Computed values

monoclinic HfO2 (P21/c), La on Hf's site next to a vacancy of O, charge 0, spin 1/2, on the O site with 3 Hf at a mean 2.08 Å, about C1 symmetry, nucleus: O with 4 Hf at 2.12 to 2.29 Å, 2.12 Å from the atom with the most spin by HSE -> principal ¹⁷O hyperfine value (smallest in size) -16.8 MHz, principal ¹⁷O hyperfine value (middle in size) -16.8 MHz, principal ¹⁷O hyperfine value (largest in size) -22.7 MHz, core-polarization part of the isotropic ¹⁷O hyperfine coupling 1.24 MHz